DFT results

compound; system; method; remark; ⁷¹Ga quadrupolar coupling constant C_Q [MHz]; quadrupole asymmetry parameter η
reduced-density amorphous InGaZnO4 (ρ = 5.24 g cm⁻³); "Ga atom (bonded to 4 O; 2.48 Å from the defect) at interstitial H (charge +1; as a hydroxyl; nearest metals Ga at 2.5 Å, Zn at 2.5 Å, Zn at 2.9 Å, In at 3.1 Å and In at 3.4 Å)"; r²SCAN; "such values missed their lab check; a learned potential made the glass"; -15.2; 0.49